Computed values

DFT (r2SCAN) gives InZn2La2 [Cmmm] a La local moment of 0.11 μ_B.

r2SCAN+U+rVV10 predicts that CrCl3 [C2/m] has a Cr local moment of 2.74 μ_B. In experiments on CrCl3 (hexagonal), the ordered moment is 2.7 μB (for Cr, neutron diffraction).

DFT (r2SCAN) predicts that Hf2Ti3Ir [P63/mmc] has a Hf local moment of 0.05 μ_B, a Ti local moment of 0.17 μ_B and an Ir local moment of -0.06 μ_B.

DFT (r2SCAN) gives Co5Ni [P-62m] a Ni local moment of 0.75 μ_B.

DFT (r2SCAN) predicts that Zn3IrNi12 [P4/mmm] has an Ir local moment of 0.74 μ_B.

r2SCAN+rVV10 gives LiNaSbCl6 [P-31c] a Sb local moment of 0.19 μ_B and a Cl local moment of 0.11 μ_B.

DFT (r2SCAN) gives Co9MnTa2 [P4/mmm] a Ta local moment of -0.28 μ_B and a Mn local moment of 3.52 μ_B.

DFT (r2SCAN) gives MnMoAs2 [Pmn2_1] a Mo local moment of -0.11 μ_B and a Mn local moment of 3.38 μ_B.

r2SCAN+U+rVV10 predicts that NiClF2 [R-3m] has a Ni local moment of 1.74 μ_B, a Cl local moment of -0.51 μ_B and a F local moment of 0.10 μ_B.

DFT (r2SCAN) predicts that CrP2O8 [C2/c] has a Cr local moment of 1.75 μ_B.

DFT (r2SCAN) predicts that Pt12CoFe6 [R-3] has a Fe local moment of 3.38 μ_B and a Co local moment of 2.27 μ_B.

r2SCAN+rVV10 gives PuK2O2Cl4 [C2/m] a Pu local moment of 1.62 μ_B and an O local moment of -0.10 μ_B.